Computed values

crystal & symmetry & functional & result \\
\hline
CePtAl2 & Cmcm & DFT-r2SCAN & shortest Pt–Al distance 2.54 Å; shortest Ce–Pt distance 3.06 Å \\
Y8RhCu2 & C2/m & DFT-r2SCAN & average Y Bader charge 1.08 e; average Rh Bader charge -3.39 e; average Cu Bader charge -2.63 e \\
C7H5NO5Sr & P-1 & r2SCAN+rVV10 & ΔH_f -0.9 eV atom⁻¹ \\
ZnSb2O(PO4)2 & P2_12_12_1 & DFT-r2SCAN & mean atoms-in-molecules (AIM) basin volume for Zn 9.7 Å^3; mean atoms-in-molecules (AIM) basin volume for Sb 21.3 Å^3; mean atoms-in-molecules (AIM) basin volume for P 2.8 Å^3; mean atoms-in-molecules (AIM) basin volume for O 15.6 Å^3 \\
NaMgSb & P4/nmm & r2SCAN+rVV10 & energy separation between the two highest valence bands 0.00 eV \\
Zn2NiPoO6 & C2/c & DFT-HSE06 & calculated band gap 0.7 eV \\
LaNi4Zn & F-43m & DFT-r2SCAN & small-sphere absorption in water over the 400–700 nm range 18 μm²/μm³; small-sphere absorption in water over the 700–1350 nm range 3.9 μm²/μm³ \\
Ca5TaN5 & Pbcm & DFT-r2SCAN & ΔH_f -1.3 eV atom⁻¹ \\